Simulation summary

Task: estimate the r2SCAN, with independent particles result for Sc2Zr3Ge4 (scandium zirconium germanide) (space group P21/c).
Answer: imaginary part of the film's refractive index at 365 nm 2.22 and Re(ñ) of the film at 365 nm 2.86

Q: What does r2SCAN+rVV10 give for NaBaSi (space group Cmcm)?
A: The ΔH_f is -0.3 eV per atom.

Q: What does r2SCAN give for CdSiAsP (space group I212121)?
A: The ε_∞ (r2SCAN) is 10.41.

Task: estimate the r2SCAN+rVV10 result for a (001)-oriented surface of MgBe2N2 (magnesium beryllium nitride) (space group I4/mcm).
Answer: E_surf 0.7 J/m^2

Q: What does r2SCAN give for ScNi2B2C (space group I4/mmm)?
A: The V/N is 10 Å^3/atom.

Task: estimate the r2SCAN+rVV10 result for a (001)-oriented surface of Ba2Bi intermetallic (space group I4/mmm).
Answer: electron work function 1.7 eV

Task: estimate the r2SCAN result for La4AgTe3 (lanthanum silver telluride) (space group P2/c).
Answer: incompressibility 54 GPa

Q: What does AMSET without the carriers' screening of phonons (r2SCAN's bands fitted to HSE06's, with spin-orbit coupling) give for Mg3BN3 (magnesium boron nitride) (space group P63cm) (temperature: 900, bands: hse06, carriers: holes, doping: 19)?
A: The AMSET thermopower at 900 K for 10¹⁹ cm⁻³ hole doping is 612 uV/K, the AMSET power factor S²σ at optimal hole doping at 900 K is 4.6 μW/(cm K²), the AMSET best-axis power factor S²σ at optimal hole doping at 900 K is 6.8 μW/(cm K²), the ratio of the maximum p-type power factor along the best axis to the worst-axis power factor at the same carrier concentration (AMSET, 900 K) is 107.9 and the peak p-type ZT at 900 K with an assumed lattice thermal conductivity is 0.36.

Q: What does a learned potential give for Sr4Zn3Ge (space group Pmm2) (pair: Ge Zn)?
A: The energy cost of the most favorable two-atom site exchange from a machine learning interatomic potential, in cells relaxed by that potential and not by DFT is -0.06 eV and the E(lowest other ordering) − E(crystal) from an ML potential (ML-relaxed cells without DFT relaxation, smallest cells only unless clearly negative in another) is -13 meV/atom.

Q: What does r2SCAN+D4 give for Ge2SiP3 (space group C2/m)?
A: The incompressibility is 34 GPa.

Task: estimate the r2SCAN result for a (112)-oriented surface of TbMn2Ge2 (terbium manganese germanide) (space group I4/mmm).
Answer: electron work function 4.2 eV

Q: What does r2SCAN give for Li2ZrWO6 (lithium zirconium tungsten oxide) (space group R3)?
A: The calculated E_g^dir is 3.75 eV.